Br6IK2Na (P-1) | r2SCAN+rVV10 | ΔE_hull: 66 meV/atom | energy of cohesion: 2.46 eV per atom | density: 3.61 g cm⁻³ | spin-orbit-corrected formation energy per atom: -1.128 eV per atom
BaO4Sr2Zn (Cmcm) | DFT-r2SCAN | K/G: 1.89 | longitudinal wave speed c_L: 5.29 km/s | v_t: 2.95 km/s | average sound speed v_avg: 3.28 km/s | Debye temperature: 382 K | minimum lattice thermal conductivity: 0.95 W/(m K)
Al3Co2Y (P6/mmm) | DFT-r2SCAN | total magnetic moment per atom: 0.00 μ_B/atom
MoRh6Sc (P4/mmm) | DFT-r2SCAN | first-neighbor distance r(Rh–Rh): 2.65 Å | distance between the nearest molybdenum and rhodium atoms: 2.69 Å | distance between the nearest scandium and rhodium atoms: 2.73 Å